DFT results

SnGeO4 in Cmmm, +1% uniaxial strain along [001] by rigid-ion Morse (force field) → volume 10.7 Å³/atom
InGaSSe, sheet by SCAN → ionization energy 6.16 eV